Computed values

Within r²SCAN+rVV10//rev-vdW-DF2, the elementary step Mo(C6H6)2* → Mo(C6H6)* + C6H6* on Mo(110) at an O precoverage of 4.6 nm⁻² (in-plane cell area 1.75 nm²) (remark: the same calculation in rev-vdW-DF2 missed its lab check on clean surfaces' barriers; the path may rise further; any barrier to entering the layer is left out; only an estimate, as no saddle converged) is found to have an energy of the transition state relative to the gas-phase reactant of -1.48 eV.

the reaction Ni(EtCp)2* → Ni(EtCp)* + (EtCp)* on Ni/Si-terminated NiSi(111) precovered with 2.6 H per nm² (in-plane cell area 1.54 nm²) was studied in optB88-vdW//rev-vdW-DF2 (remark: the same calculation in rev-vdW-DF2 missed its lab check on clean surfaces' barriers; any barrier to entering the layer is left out; DFT didn't follow the whole path), where its energy of the transition state relative to the gas-phase reactant equals -0.52 eV.

Within r²SCAN+rVV10//rev-vdW-DF2, the reaction Rh(EtCp)(chd)* → Rh(cyclo[C(CHCH3)CHCHCHCH])(chd)* + H* on Rh(111) precovered with 7.6 O per nm² (1.57 nm² cell, chd: 1,3-cyclohexadiene) (remark: the same calculation in rev-vdW-DF2 missed its lab check on clean surfaces' barriers; the layer has a lower arrangement that the search missed; the barrier may be too high, as the path starts above the reactants' lowest state; counts from the reactant's rearranged layer; the top may be too high, as its layer is in a higher form than the reactant's; the search may have missed a lower arrangement of the layer; any barrier to entering the layer is left out; the slab's lower magnetic state isn't used) is found to have an energy of the transition state relative to the gas-phase reactant of -1.17 eV.

the reaction SiHCl3* → SiCl3* + H* on Si-terminated IrSi(011) (axes b < a < c) precovered with 19.1 Ir per nm² (1.57 nm² cell) was studied in RPBE//rev-vdW-DF2 (remark: further bonds break past the saddle), where its energy of the transition state relative to the gas-phase reactant equals 0.48 eV.